Calculated properties

Within HSE06 hybrid DFT, Sr₂U₃S₈ (space group C2/m) is found to have a theoretical bandgap of 2.06 eV. Within r2SCAN meta-GGA, copper(II) aluminate (space group I4₁/amd) is found to have a net magnetization of 0.00 Bohr magnetons per atom. Within r2SCAN meta-GGA, Ti2TaRu3 (space group P4/mmm) is found to have a shortest Ti–Ru bond length of 2.66 Å and a shortest Ta–Ru bond length of 2.71 Å. Within r2SCAN meta-GGA, Sc₄NiGa₁₂ (space group Im-3m) is found to have a rigidity modulus of 56.7 GPa, a modulus of elasticity of 142 GPa, a Poisson's ratio of 0.25, a volumetric mass density of 6.35 g/cm³, a bulk modulus −V(∂P/∂V) of 93.8 GPa and an elastic anisotropy index Aᵁ of 0.01.